antipolar orthorhombic (Pbca) Hf0.5Zr0.5O2 with Eu on 18.8% of the cation sites and compensating vacancies on 4.69% of the O sites, stress-free, one quasi-random Hf13Zr13Eu6O61 cell by r2SCAN+rVV10 (remark: the antipolar phase is strongly distorted; a more distorted form of the stress-free antipolar phase is lower) → ECN of O 3.4, mean interatomic distance from O to its bonded neighbors 2.160 Å
Ag/W(100) (single adatom) by DFT (PBEsol) (remark: the same calculation in r2SCAN+rVV10 missed its lab check on barriers) → hopping barrier along the easiest diffusion direction 0.504 eV, hopping diffusion barrier along the second easiest direction 0.515 eV
Nb₂O₅ in non-crystalline form, reaction Nb-O + H2 → Nb-H + H-O of one molecule with one Nb-O bond, at one 3.99 Å bond picked for a low transition state, with the attacked Nb bonded to 6 O, and the leaving O to 2 Nb at angles of 55° and 167° to the bond by PBE0-D3(BJ) on r2SCAN+rVV10 geometries (remark: a learned potential made the glass) → theoretical band gap at Γ of the host cell before the molecule is added 4.87 eV, theoretical Eg(Γ) of the cell in the reactant complex 4.86 eV
cubic gallium antimonide, Ir-for-Ga substitution, with the pure elements as reservoirs by rev-vdW-DF2 with HSE06 band edges (remark: an unsure finite-size correction; not checked against measurements) → midgap formation energy 1.62 eV, defect charge state q (EF at midgap) 0.00 e
PtF2 adsorbed on Pt(111) by detailed balance with unit sticking on rev-vdW-DF2 (remark: this method missed its lab check on binding energies) → log₁₀ of the desorption rate coefficient in s⁻¹ at 200 °C -12.3, log₁₀ of the desorption rate coefficient in s⁻¹ at 300 °C -7.3, log₁₀ of the desorption rate coefficient in s⁻¹ at 400 °C -3.8
amorphous indium gallium oxide with an atomic In:Ga ratio of 1:5, O atom (neighbours Ga at 1.84 Å (which has 5 O), Ga at 1.96 Å (5 O), Ga at 1.98 Å (5 O), Ga at 2.21 Å (5 O)), defect-free, quenched sample 8 by HSE06 ΔSCF on r2SCAN geometries (remark: not checked against measurements; a learned potential made the glass) → O 1s XPS binding energy shift vs. the mean over O atoms in the defect-free film -0.05 eV
bare Si(100)-p(2×2) with buckled dimers, reaction AlEt3 → AlEt2* + Et* (dissociative adsorption), 1.18 nm² cell by r2SCAN+rVV10 → ZPE contribution to the adsorption energy of the intact reactant -0.02 eV, zero-point-energy change from the separated reactants to the product 0.06 eV
amorphous Ga-Zn oxide (Ga:Zn = 1:5), O atom (bonded to 1 Ga and 2 Zn; 1.68 Å from the defect) at interstitial H (charge +1; as a hydroxyl; nearest metals Zn at 2.3 Å, Zn at 2.3 Å, Zn at 2.4 Å, Zn at 2.6 Å and Zn at 2.9 Å) by LAK on r2SCAN geometries (remark: such values missed their lab check; a learned potential made the glass) → ¹⁷O C_Q 3.57 MHz
the reaction SiH2I2* → SiHI2* + H* on Co/Si-terminated CoSi(100) precovered with 20.5 Co per nm², 1.17 nm² cell by rev-vdW-DF2 (remark: this method missed its lab check on clean surfaces' barriers; the saddle is mainly another motion than the bond's breaking; further bonds break past the saddle) → ETS − E(gas-phase reactant) -1.40 eV
Pt2Al3 (P-3m1), free-standing 1.9 nm thick (10-10) film, 16 atomic layers, both faces Al-terminated, 300 K, current along [0001] by PBEsol + non-self-consistent spin-orbit coupling on rescaled r2SCAN geometries (remark: not checked against measurements) → ballistic electrical conductance per unit transverse length 5.74 G₀/nm, Sharvin conductance per unit area 0.235 ×10¹⁵ S/m², ratio of ballistic conductance per cross-sectional area to that of the bulk 0.772, conductivity relative to bulk at the same constant relaxation time 0.642
amorphous In-Ga-Zn oxide (In:Ga:Zn = 2:1:3), O atom (bonded to 2 In and 1 Zn; 3.36 Å from the defect) at an O vacancy (charge +2; the missing O was bonded to 2 In and 1 Zn; nearest metals Zn at 2.3 Å, In at 2.3 Å, In at 2.8 Å, In at 3.1 Å and In at 3.2 Å) by DFT (r2SCAN) (remark: not checked against measurements; a learned potential made the glass; without the cell's charged background, about 0.2 eV higher per unit of positive charge; with the core hole its sign may differ) → O 1s XPS binding energy shift (initial-state approximation) referenced to the mean of all O sites in the defect-free film -0.27 eV, O 1s binding energy shift in the initial-state approximation, relative to the same atom without the defect 0.11 eV
iridium dioxide (P4₂/mnm), bound He–vacancy pair, with the vacancy on the Ir site,, He next to 6 O by DFT (r2SCAN) → energy quantum of the softest of the three localised helium vibrations with the host held fixed 49 meV, second-lowest of the three local vibrational mode energies of He (host atoms fixed) 70 meV, vibrational quantum hν of He in a rigid host (stiffest of three modes) 76 meV
clean GaAs(001)-β2(2×4), neutral Cd atom on Ga's site, 2.55 nm² cell by rev-vdW-DF2//r2SCAN+rVV10 (remark: r2SCAN+rVV10 missed its lab check; a carrier lies partly on the slab's underside; may include the trapping of the dopant's carrier) → sixth-to-second-layer segregation energy for the fourfold site, negative if favorable -0.08 eV, segregation energy L6 → L2 (3-fold), negative = favourable -0.30 eV, E(layer 4) − E(layer 6) -0.15 eV
diffusion of the pair of substitutional Mg and a vacancy on Al sites along the Σ5 (310)[001] symmetric tilt grain boundary in θ-CuAl2 by RPBE (remark: not checked against measurements) → defect segregation energy, E_seg, from the CuAl₂ bulk to the boundary (negative for attraction) -0.68 eV
gaseous ScH(iPr)2, name: hydridodiisopropylscandium by ωB97M-V//ωB97X-D3(BJ) → Sc 3d character of the excess-electron orbital in the rearranged anion 42 %, Sc 4s character of the excess-electron orbital in the rearranged anion 29 %, excess-electron MO character beyond the occupied free-atom AO shells in the rearranged anion 23 %, r_rms of the excess-electron orbital (rearranged anion) 2.2 Å
Ga on Al's site near the interface of Al2O3 on Al0.25Ga0.75N(0001), 1.2 Å into the amorphous Al2O3 from interface 2, the N face, (000-1), of Al0.25Ga0.75N against Al2O3, at a site bonded to 1 N + 4 O by hybrid DFT (HSE06) (remark: one site in one model) → M_tot (spin) for charge state +1 1 μ_B, closest-neighbor bond length of the Ga atom, to O, charge state +1 1.839 Å, q_IAO(Ga), charge state +1 1.16 e, largest atomic Hirshfeld spin population, on N, charge state +1 0.72 μ_B
[Pd(SO₄)(OH)(H₂O)₂]⁻(aq), square planar, singlet, ligand bound by 1 sulfuryl O; ligand, in any protonation state: sulfate by B3LYP-D4/C-PCM with no outer waters → maximum harmonic vibrational wavenumber 3790 1/cm
silylation channel of the gas-phase ZnCl₂ + Si₂Cl₆ reaction leading to Zn(SiCl₃)Cl + SiCl₄ by ωB97M-V//ωB97X-D3(BJ) (remark: not checked against measurements) → enthalpy barrier at 298 K with respect to the free reactants on the singlet potential energy surface 147.8 kJ/mol
(P, N) co-doped anatase TiO₂ (1 P_Ti + 1 N_O in 16 f.u.), lowest arrangement found, stress-free, space group P1 by DFT (PBEsol) (remark: not checked against measurements) → frequency of the lowest optical mode at Γ in the 48-atom cell without LO-TO splitting 61 1/cm, maximum zone-center optical frequency ω_max for the 48-atom cell excluding LO-TO splitting 1022 1/cm
fluorinated monoclinic HfO₂(1̄11) surface with 18.3 F atoms per nm², recoil ejection of O from the surface, kick along the outward normal to the O atom, which has 4 O-Hf bonds to the surface and lies 2.94 Å below the highest atom, 1.31 nm² cell at 0 K, one trajectory after a recoil of 18.95 eV by r2SCAN molecular dynamics → surface-normal KE of O (t = 3.61 fs) 17.37 eV, surface-normal KE of O (t = 7.53 fs) 13.09 eV, surface-normal KE of O (t = 11.42 fs) 8.26 eV, surface-normal KE of O (t = 17.45 fs) 4.51 eV, surface-normal KE of O (t = 24.92 fs) 2.66 eV, surface-normal KE of O (t = 35.44 fs) 1.56 eV
6-layer WSe₂ with stacking sequence AbA-BcB-AbA-BcB-CaC-BcB, sites lettered from the bottom, anions in capitals by HSE06-D3(BJ) on r2SCAN+rVV10 geometries (remark: not checked against measurements) → potential step (top vacuum minus bottom vacuum) -46.5 mV, out-of-plane 2D polarisation (positive upwards) -0.412 pC/m
interstitial H near the interface of HfSiO4 on Si(001), 3.7 Å into the Si from interface 1, the upper (001) face of Si against HfSiO4, bonded to 2 Si at charge +1, bonded to 1 Si at charge -1 by TASK (remark: one site in one model; a metastable level in HSE06; its depth differs with its charge; the same calculation in HSE06 missed its lab check) → +1/0 CTL with respect to the VBM of Si 0.52 eV
hexagonal La2O3 (P-3m1), N on O's site, net spin 0 μB at charge +5 and 1 μB at charge +4 by HISS (remark: an unsure charge correction; such values missed their lab check) → E_rel (q = +5, from the q = +4 geometry) 1.58 eV, SHR in charge state +5, from the geometry of charge state +4 49, effective harmonic phonon energy of the q = +5 potential energy curve in the +5/+4 configuration coordinate diagram 29 meV, E_rel (q = +4, from the q = +5 geometry) 1.61 eV, SHR in charge state +4, from the geometry of charge state +5 51, effective harmonic phonon energy of the q = +4 potential energy curve in the +5/+4 configuration coordinate diagram 28 meV
K substituted at the Cu position in non-crystalline Cu₅₀Ta₅₀, mean over sites by RPBE on r2SCAN geometries (remark: not checked against measurements; a learned potential made the glass; only 2 sites gave a value) → ΔE_sub, reference: bulk K, bulk Cu 5.11 eV
TiN/o-Hf₀.₅Zr₀.₅O₂/TiN stack in short circuit ((001)-oriented Pca2_1 film, N-terminated (111) electrodes), 8 cation planes thick, ordered alloy, rock-salt TiN strained to fit the film, abrupt single-domain model, polarization counted from cubic fluorite, with 1/2 O added for each outermost cation at its top interface, polarized away from the top interface, planes counted from the interface that the polarization points away from by r2SCAN+rVV10 (remark: not checked against measurements; an electrode reconstructed) → layer-projected DOS at the Fermi energy, cation layer 1 0.00012 per eV per cation, layer-projected DOS at the Fermi energy, cation layer 2 6.8e-06 per eV per cation, layer-projected DOS at the Fermi energy, cation layer 3 5.7e-07 per eV per cation, layer-projected DOS at the Fermi energy, cation layer 4 7.2e-07 per eV per cation, layer-projected DOS at the Fermi energy, cation layer 5 5.8e-06 per eV per cation, layer-projected DOS at the Fermi energy, cation layer 6 5.1e-05 per eV per cation
(101) surface of α-cristobalite SiO₂ with 4.9 Q³ silanols/nm², band of the O-H stretch of OH bonded to Hf and Si (one mode per cell) at the reacting site before the step Hf-O-H* + GaMe3 → Hf-O-GaMe2* + CH4 (earlier: HfCl4 binds at O-H and loses Cl as HCl, then H2O replaces the grafted group's Cl with OH, releasing HCl (three times)), 1.6 nm² cell by r2SCAN+rVV10 (remark: not checked against measurements) → infrared intensity I⊥ (per cell, field perpendicular to the surface plane) 14 km/mol
Y on W's site in amorphous WSi2, mean over sites by RPBE on r2SCAN geometries (remark: not checked against measurements; a learned potential made the glass) → ΔE_sub, reference: bulk Y, bulk W 0.27 eV
clean cobalt (0001) surface, ordered monolayer of the phosphonic acid C11H26NO3P (R-PO(OH)2 → RPO3H* + ½ H2, R = 11-aminoundecyl), 3.81 molecules per nm², 1 per cell by rev-vdW-DF2 (remark: not checked against measurements) → SAM formation energy per molecule vs the unfunctionalized surface and gas-phase precursor (negative if exothermic) -2.55 eV, reaction energy per unit area relative to the uncoated surface and gas-phase molecules (negative = favorable) -9.7 eV/nm², substrate work function before coating 5.22 eV
β-Si₃N₄(0001) slab capped with 6.0 NH₂/nm² and 6.0 NH/nm², etch step (*N)2(*NH)SiF + HCl(g) + NH3(g) → (*N)2SiClF···*NH2 + NH3(g) (HCl adding across the Si-N back bond (to *NH), with NH3 as the proton's relay), 1.50 nm² cell by HSE06-D3(BJ)//r2SCAN+rVV10 (remark: r2SCAN+rVV10 missed its lab check on barriers; a higher saddle may lie on the way; a proton is already shared or passed in the adsorbed state; the saddle covers only a later part of the step) → activation energy from the adsorbed state 2.97 eV
β-gallia (C2/m), Zn-for-Ga substitution, on the Ga site with 4 O neighbours at a mean 1.84 Å, net spin 2 μB at charge +1 and 1 μB at charge 0, in a metastable form at charge 0 by DD-r2SCAN (remark: such barriers missed their lab check, and real ones can be far lower) → non-radiative electron-capture barrier by Marcus theory, starting from charge state +1 1.48 eV
InGaZnO₄ in non-crystalline form, reaction Ga-O + NH3 → Ga-NH2 + H-O of one molecule with one Ga-O bond, at the bond with the lowest transition state found by r2SCAN+rVV10 (remark: barely checked against measurements; a learned potential made the glass; probably about 0.2 eV too low, to judge by coupled cluster on molecules; the search is unsure in glasses with a metal; includes the molecule's move from another atom, where it may react more easily) → ETS − E(lowest state of the molecule beside the bond) 1.04 eV
amorphous 3:1:2 indium-gallium-zinc oxide, Zn atom (bonded to 4 O; 2.96 Å from the defect) at an O vacancy with one H 2.8 Å away (charge -1; as H on metal; the missing O was bonded to 1 In, 1 Ga and 2 Zn; the metals nearest to the vacant site are Ga at 1.5 Å, In at 1.8 Å, Zn at 2.7 Å, Zn at 2.9 Å and Zn at 3.0 Å) by LAK on r2SCAN geometries (remark: such values missed their lab check; a learned potential made the glass; it may ionize in a larger cell; metals trap two of the electrons, and in HSE06 such forms are almost never as stable as charge +1) → ⁶⁷Zn quadrupolar coupling constant C_Q 29.4 MHz